Crystal & System & Method & Remark & lg(r_net / s⁻¹) per site, competing pathways excluded, T = 150 °C & lg(r_net / s⁻¹) per site, competing pathways excluded, T = 250 °C & lg(r_net / s⁻¹) per site, competing pathways excluded, T = 350 °C \\
\hline
bare Ru(0001) & reaction [C8H18O3P]H* + Ru(EtCp)2 → [C8H18O3P]Ru(EtCp)* + EtCpH (Ru(EtCp)2 = bis(ethylcyclopentadienyl)ruthenium) at a full inhibitor layer of octylphosphonic acid (bound by OctPO3H2 → PC8H18O3* + ½ H2; 5.7 per nm²), less one molecule per cell,, 1.57 nm² cell, gas at 10 Pa & transition-state theory on r²SCAN+rVV10 & not checked against measurements; a higher saddle may lie on the way; a product has no bond to the surface, and might desorb; an inhibitor lifts off the surface, over an unknown barrier; an unconfirmed saddle; the product can fall back, so it assumes a further step that takes 1 s; the reference layer relaxed to a lower form; the separated products may be too high; with estimated vibrations & -40.9 & -35.5 & -29.4 \\